Simulation summary

formula & symmetry & system & observed & functional & remark & result \\
\hline
GeSb$_2$S$_2$Te$_2$ & Cm & - & - & PBEsol & - & formation enthalpy -0.1 eV atom⁻¹ \\
Cd$_5$ZnS$_6$ & P3m1 & (0001)-plane biaxial strain: -1% & - & PBE & - & calculated smallest valence-to-conduction band gap at the same k-point 1.059 eV \\
tungsten(VI) chloride & Im$\bar{3}$m & (001)-plane biaxial strain: +1% & - & HSE06 & - & calculated bandgap energy 2.6 eV \\
Li$_2$NbAsO$_6$ & R$\bar{3}$ & - & - & WC & doubtful: it includes the strain energy of another functional's geometry & formation enthalpy -2.1 eV atom⁻¹ \\
Mg$_2$Cd$_2$HgTe$_5$ & R3m & - & - & PET-MAD-S 1.6 (machine-learned potential) & - & volume per atom 35 Å³/atom \\
Fe4Co5Pd & Cmmm & - & - & PBEsol & - & formation enthalpy 0.1 eV atom⁻¹ \\
In4BP5 & Cm & -2% biaxial strain in the (001) plane & - & PBE & - & electron effective mass 0.32 m_0 \\
MgZn$_5$O$_6$ & R3 & - & - & MACE-MPA-0 (machine-learned potential) & - & volume per atom 12 Å³/atom \\
InAl$_3$P$_4$ & Pm & at a pressure of 1.5 GPa & - & GLLB-SC & - & electron effective mass 0.33 m_0 \\
TiMo7 & P2/m & - & - & PET-OMAD-S (machine-learned potential) & - & volume per atom 15 Å³/atom \\
ZrTiWSi$_6$ & P2 & (001)-plane biaxial strain: +0.75% & - & rev-vdW-DF2 & - & mean density of states in a window of roughly ±0.2 eV centred on E$_F$ 0.259 states/eV per atom \\
MgZnO$_2$ & R3m & (0001)-plane biaxial strain: +0.5% & - & MACE-MPA-0 (machine-learned potential) & - & softest optical mode frequency at q = 0 (negative if unstable) 119.0 1/cm \\
GeSiO4 & Cc & - & - & LDA & - & electron effective mass 0.65 m_0 \\
Mo$_6$Cr$_7$ & R$\bar{3}$m & - & - & MACE-MPA-0 (machine-learned potential) & - & volume per atom 14 Å³/atom \\
Ba$_2$TiVS$_6$ & P$\bar{3}$m1 & (11$\bar{2}$0)-plane biaxial strain: -1.5% & - & LDA & - & cell parameter a 6.520 Å; cell parameter along the c axis 5.424 Å; density 4.644 g/cm^3; mean nearest-neighbour (NN) spacing 2.520 Å; distance from titanium to the closest atom in its first coordination shell 2.370 Å; first-shell Ti bond distance (max.) 2.383 Å \\
NbWTe4 & P-6m2 & - & - & LAK & doubtful: it includes the strain energy of another functional's geometry & formation enthalpy -0.2 eV atom⁻¹ \\
Zn$_4$S$_3$Se & P3m1 & (11$\bar{2}$0)-plane biaxial strain: +1% & - & PBEsol & - & cell parameter a 3.857 Å; cell parameter along the c axis 12.70 Å; density 4.475 g/cm^3; mean nearest-neighbour (NN) spacing 2.346 Å; distance from sulfur to the closest atom in its first coordination shell 2.330 Å; first-shell S bond distance (max.) 2.351 Å \\
monoclinic YTaCl8 & P2 & - & - & PBEsol & - & calculated bandgap energy 1.9 eV \\
HfGeSiN$_4$ & Pm & - & - & PBEsol & - & electron effective mass 0.49 m_0 \\
Ga2PAs & Cmm2 & -3% uniaxial strain along [100], other dimensions held & GaP0.5As0.5 (alloy, F-43m): smallest direct gap = 2.04 eV (polycrystal, 1e+17 carriers per cm³, 300 K, electroreflectance) & HSE06@PBE & - & calculated smallest valence-to-conduction band gap at the same k-point 1.782 eV \\
Be4Se3S & P-43m & -3% biaxial strain in the (111) plane & - & PBE+D3(BJ) & - & average high-frequency dielectric constant 5.918 \\
Zr$_2$N$_2$O & Cc & - & - & PBE & - & average Zr-site bond length (first coordination sphere) 2.193 Å \\
Ca3VO4 & Pm-3m & - & - & CHGNet 0.3.0 (machine-learned potential) & - & Voigt–Reuss–Hill shear modulus 64.46 GPa; VRH-averaged elastic modulus E 164.2 GPa; highest zone-center phonon frequency of the computed cell 477.5 1/cm; Hill-averaged Poisson ratio 0.274; polycrystalline longitudinal sound velocity 7.527 km/s; transverse acoustic velocity v$_T$ in polycrystalline form 4.202 km/s \\
Na$_2$SiBrI$_5$ & I4mm & - & - & r²SCAN & - & volume per atom 41 Å³/atom \\